Calculated properties

MoCp2 adsorbed on Mo/N-terminated β-Mo2N(001) by rev-vdW-DF2 => shortest adsorbate-to-substrate Mo–N bond distance 2.07 Å, shortest molybdenum-molybdenum bond from adsorbate to surface 2.67 Å, shortest adsorbate-to-substrate C–Mo bond distance 2.26 Å, shortest adsorbate-to-substrate H–Mo bond distance 2.06 Å, max. Mo-C bond length (adsorbate) 2.37 Å, largest C-C bond length inside the adsorbate 1.48 Å